Compound	Symmetry	System	Method	Remark	Formation energy relative to that of Ti's most stable site (extreme Ru-rich limit, where a native defect costs no energy) [eV]	Formation energy relative to that of Ti's most stable site (extreme Al-rich limit, where a native defect costs no energy) [eV]	Formation energy relative to that of Ti's most stable site (chemical potentials midway between their two extremes) [eV]
RuAl	Pm-3m	Ti on Al's site	DFT-PBEsol	not checked against measurements	0.00	0.00	0.00